Simulation summary

| formula | symmetry | system | functional | remark | result | experimental value |
|---|---|---|---|---|---|---|
| delafossite cuprous ferrite | - | gap: HSE06, wavelength: 589, thickness: 30 | an independent-particle absorption spectrum (r2SCAN+U, shifted to HSE06's gap) | - | theoretical absorption onset offset E_onset − E_g 0.20 eV; real part of the complex refractive index at 589 nm 3.52; birefringence Δn at 589 nm 0.899 | - |
| YSiHBrF3 | P2/m | - | an independent-particle absorption spectrum (r2SCAN, shifted to HSE06's gap) | - | theoretical absorption onset offset E_onset − E_g 0.05 eV; birefringence Δn at 589 nm 0.294; real part of the complex refractive index at 589 nm 1.76 | - |
| HgZnAs4 | Pc | gap: own, wavelength: 1064, thickness: 500 | r²SCAN | - | theoretical absorption onset offset E_onset − E_g 0.09 eV; theoretical Kane energy E_P of the lowest direct interband transition 2.08 eV; real part of the complex refractive index at 1064 nm 3.67; birefringence Δn at 1064 nm 0.095 | - |
| titanium vanadium oxide (TiV2O4) | Fd-3m, no. 227 | gap: HSE06, wavelength: 589, thickness: 30 | an independent-particle absorption spectrum (r2SCAN+U, shifted to HSE06's gap) | - | theoretical absorption onset offset E_onset − E_g 0.11 eV; real part of the complex refractive index at 589 nm 2.99; birefringence Δn at 589 nm 0.122 | - |
| IInTe | P3m1, no. 156 | - | an independent-particle absorption spectrum (r2SCAN+rVV10, shifted to HSE06's gap) | - | theoretical absorption onset offset E_onset − E_g 0.10 eV; birefringence Δn at 589 nm 0.051; real part of the complex refractive index at 589 nm 2.80 | - |
| vanadium monoxide | P63/mmc, no. 194 | gap: HSE06, wavelength: 589, thickness: 500 | an independent-particle absorption spectrum (r2SCAN+U, shifted to HSE06's gap) | - | theoretical absorption onset offset E_onset − E_g 0.30 eV; real part of the complex refractive index at 589 nm 2.54; birefringence Δn at 589 nm 0.183 | - |
| neodymium tungsten nitride (NdWN3) | Pna21, no. 33 | gap: own, wavelength: 1550, thickness: 500 | r²SCAN | 4f levels left out | theoretical absorption onset offset E_onset − E_g 0.26 eV; theoretical Kane energy E_P of the lowest direct interband transition 0.00 eV; real part of the complex refractive index at 1550 nm 3.30; birefringence Δn at 1550 nm 0.284 | - |
| zinc-blende aluminum antimonide | - | gap: HSE06, wavelength: 775, thickness: 500 | an independent-particle absorption spectrum (r2SCAN, shifted to HSE06's gap) | - | theoretical absorption onset offset E_onset − E_g 0.98 eV; real part of the complex refractive index at 775 nm 3.35; birefringence Δn at 775 nm 0.000 | refractive index 3.4 (zincblende, at 785 nm) |
| LaMgN4NbZn | Cc, no. 9 | - | an independent-particle absorption spectrum (r2SCAN, shifted to HSE06's gap) | - | theoretical absorption onset offset E_onset − E_g 0.77 eV; birefringence Δn at 589 nm 0.078; real part of the complex refractive index at 589 nm 2.66 | - |
| Zn2TaN3 | Imm2 | gap: HSE06, wavelength: 589, thickness: 500 | an independent-particle absorption spectrum (r2SCAN, shifted to HSE06's gap) | - | theoretical absorption onset offset E_onset − E_g 0.12 eV; real part of the complex refractive index at 589 nm 2.58; birefringence Δn at 589 nm 0.141 | - |
| Al3MnSb3Te2Zn | R3m, no. 160 | gap: HSE06, wavelength: 248, thickness: 500 | an independent-particle absorption spectrum (r2SCAN+rVV10, shifted to HSE06's gap) | - | theoretical absorption onset offset E_onset − E_g 0.51 eV; real part of the complex refractive index at 248 nm 2.46; birefringence Δn at 248 nm 0.147 | - |
| PtGaIrSiS2 | P21 | gap: HSE06, wavelength: 230, thickness: 500 | an independent-particle absorption spectrum (r2SCAN, shifted to HSE06's gap) | - | theoretical absorption onset offset E_onset − E_g 0.08 eV; real part of the complex refractive index at 230 nm 2.80; birefringence Δn at 230 nm 0.775 | - |
| GeO6Si2 | C2, no. 5 | gap: G0W0, wavelength: 589, thickness: 500 | an independent-particle absorption spectrum (r2SCAN, shifted to G0W0's gap) | - | theoretical absorption onset offset E_onset − E_g 0.44 eV; real part of the complex refractive index at 589 nm 1.53; birefringence Δn at 589 nm 0.008 | - |
| CdZnTe2 | I-42d | - | an independent-particle absorption spectrum (r2SCAN+rVV10, shifted to HSE06's gap) | - | theoretical absorption onset offset E_onset − E_g 0.05 eV; birefringence Δn at 589 nm 0.030; real part of the complex refractive index at 589 nm 3.07 | - |
| silica | C2/m, no. 12 | gap: HSE06, wavelength: 589, thickness: 500 | an independent-particle absorption spectrum (r2SCAN, shifted to HSE06's gap) | - | theoretical absorption onset offset E_onset − E_g 0.61 eV; real part of the complex refractive index at 589 nm 1.56; birefringence Δn at 589 nm 0.078 | SiO2 (quartz, P3121): refractive index 1.553 (at 589.3 nm, 293 K), size of the birefringence 0.009 (approximate value) |
| KUS3 | Cmcm | - | an independent-particle absorption spectrum (r2SCAN, shifted to HSE06's gap) | - | theoretical absorption onset offset E_onset − E_g 0.16 eV; birefringence Δn at 589 nm 0.761; real part of the complex refractive index at 589 nm 2.86 | - |
| Sc(C2H3O3N2)(OH)F | P21, no. 4 | gap: HSE06, wavelength: 589, thickness: 500 | an independent-particle absorption spectrum (r2SCAN, shifted to HSE06's gap) | - | theoretical absorption onset offset E_onset − E_g 0.18 eV; real part of the complex refractive index at 589 nm 1.64; birefringence Δn at 589 nm 0.188 | - |
| Ba4O12SnTeZr2 | R3, no. 146 | - | an independent-particle absorption spectrum (r2SCAN, shifted to HSE06's gap) | - | theoretical absorption onset offset E_onset − E_g 0.20 eV; birefringence Δn at 589 nm 0.045; real part of the complex refractive index at 589 nm 2.24 | - |
| barium zirconium oxide (Ba4ZrO6) | R-3c, no. 167 | - | an independent-particle absorption spectrum (r2SCAN, shifted to HSE06's gap) | - | theoretical absorption onset offset E_onset − E_g 0.21 eV; birefringence Δn at 589 nm 0.036; real part of the complex refractive index at 589 nm 2.01 | - |
| Mg2TaCu3As4 | P-42m | gap: HSE06, wavelength: 589, thickness: 500 | an independent-particle absorption spectrum (r2SCAN, shifted to HSE06's gap) | - | theoretical absorption onset offset E_onset − E_g 0.74 eV; real part of the complex refractive index at 589 nm 3.91; birefringence Δn at 589 nm 0.393 | - |
| As5Br4Ga5H5I | Cm, no. 8 | - | an independent-particle absorption spectrum (r2SCAN+rVV10, shifted to HSE06's gap) | - | theoretical absorption onset offset E_onset − E_g 0.02 eV; birefringence Δn at 589 nm 0.529; real part of the complex refractive index at 589 nm 2.67 | - |
| yttrium niobium oxide (YNbO3) | Pca21, no. 29 | - | an independent-particle absorption spectrum (r2SCAN, shifted to HSE06's gap) | - | theoretical absorption onset offset E_onset − E_g 0.02 eV; birefringence Δn at 589 nm 1.172; real part of the complex refractive index at 589 nm 2.88 | - |
| K8ZnTe2Se4 | I-4 | - | an independent-particle absorption spectrum (r2SCAN, shifted to HSE06's gap) | - | theoretical absorption onset offset E_onset − E_g 1.07 eV; birefringence Δn at 589 nm 1.052 | - |
| lutetium niobium oxide (LuNbO3) | Amm2, no. 38 | - | an independent-particle absorption spectrum (r2SCAN, shifted to HSE06's gap) | - | theoretical absorption onset offset E_onset − E_g 0.04 eV; birefringence Δn at 589 nm 1.161; real part of the complex refractive index at 589 nm 2.91 | - |
| Ba4Mg2B3C9O15N9 | R3 | gap: HSE06, wavelength: 589, thickness: 500 | an independent-particle absorption spectrum (r2SCAN, shifted to HSE06's gap) | - | theoretical absorption onset offset E_onset − E_g 0.04 eV; real part of the complex refractive index at 589 nm 1.83; birefringence Δn at 589 nm 0.285 | - |
| ruthenium(III) iodide | Pmmn, no. 59 | - | an independent-particle absorption spectrum (r2SCAN+rVV10, shifted to HSE06's gap) | - | theoretical absorption onset offset E_onset − E_g 0.05 eV; birefringence Δn at 589 nm 1.289; real part of the complex refractive index at 589 nm 3.65 | - |
| NO5Ta2Y | Pc, no. 7 | gap: HSE06, wavelength: 589, thickness: 500 | an independent-particle absorption spectrum (r2SCAN, shifted to HSE06's gap) | - | theoretical absorption onset offset E_onset − E_g 0.10 eV; real part of the complex refractive index at 589 nm 2.31; birefringence Δn at 589 nm 0.019 | - |
| Ge4S5 | Cmcm, no. 63 | - | an independent-particle absorption spectrum (r2SCAN+D4, shifted to HSE06's gap) | - | theoretical absorption onset offset E_onset − E_g 0.03 eV; birefringence Δn at 589 nm 0.887; real part of the complex refractive index at 589 nm 2.91 | - |
| rock-salt magnesium selenide | - | - | an independent-particle absorption spectrum (r2SCAN, shifted to HSE06's gap) | - | theoretical absorption onset offset E_onset − E_g 0.90 eV; birefringence Δn at 589 nm 0.000; real part of the complex refractive index at 589 nm 2.55 | refractive index 2.44 (rock salt, at 589 nm) |
| ScNb3O6 | P6322 | gap: HSE06, wavelength: 1550, thickness: 500 | an independent-particle absorption spectrum (r2SCAN, shifted to HSE06's gap) | - | theoretical absorption onset offset E_onset − E_g 0.01 eV; real part of the complex refractive index at 1550 nm 2.96; birefringence Δn at 1550 nm 0.884 | - |
| lanthanum tin sulfide (La2SnS5) | Pbam, no. 55 | - | an independent-particle absorption spectrum (r2SCAN+rVV10, shifted to HSE06's gap) | - | theoretical absorption onset offset E_onset − E_g 0.18 eV; birefringence Δn at 589 nm 0.106; real part of the complex refractive index at 589 nm 3.04 | - |
| AlBr4Cl2H8LiO8Zn3 | P1, no. 1 | - | an independent-particle absorption spectrum (r2SCAN+rVV10, shifted to HSE06's gap) | - | theoretical absorption onset offset E_onset − E_g 0.51 eV; birefringence Δn at 589 nm 1.197 | - |